Compound, Space group, Case, Method, Remark, Result, experiment
InAu₇Ge₂, I4/mmm, -, DFT (r2SCAN), -, mean atomic volume 19.0 A^3/atom, -
Al2SSe2, I41md, "Sb substituting for S, 1 in 6", DFT (LDA), doubtful: it includes the strain energy of another functional's geometry, ΔE_sub 2.73 eV, -
HfZr2Cr2N5, C2/m, "neutral N vacancy (next to 2 Cr, 1 Hf and 3 Zr), 30-atom cell", PBEsol+DMFT, -, maximum long-time d-shell magnetic moment in the paramagnetic phase 2.757 Bohr magnetons; max. instantaneous d moment 3.135 Bohr magnetons, -
chalcopyrite cadmium silicon arsenide, -, "molybdenum-for-cadmium substitution, 1 in 8", DFT (LDA), -, theoretical largest eigenvalue gap in the neighborhood of the Fermi level 0.412 eV; theoretical gap between the highest occupied and lowest unoccupied levels 0.077 eV, "undoped CdSiAs2 (chalcopyrite, I-42d): band gap = 1.6 eV (298 K)"